Computed values

hybrid DFT (HSE06) run on antimonselite (antimony selenide), beryllium atom occupying an antimony lattice site (Be_Sb), on the 4c site with 6 Se neighbours at a mean 2.95 Å, with the pure elements as reservoirs (remark: not checked against measurements) finished: E_form (EF at midgap) = -0.33 eV, most stable charge state with the Fermi level at midgap = -1 e, ΔEf(q = +1) with the Fermi energy at the VBM = -0.77 eV, ΔEf(q = -1) with the Fermi energy at the VBM = 0.39 eV